When InSbO4 in I41md is calculated with HSE06 with spin-orbit coupling where it matters, over all directions, the average electron effective mass is 0.25 m₀.
When ordered Hg0.875Cd0.125Ga2O4 in P-43m (carriers: electrons) is calculated with HSE06 with spin-orbit coupling where it matters, over all directions, the average electron effective mass is 0.22 m₀.
When ordered In0.8Ga0.2N in P21 (carriers: electrons) is calculated with HSE06 with spin-orbit coupling where it matters, over all directions, the average electron effective mass is 0.09 m₀.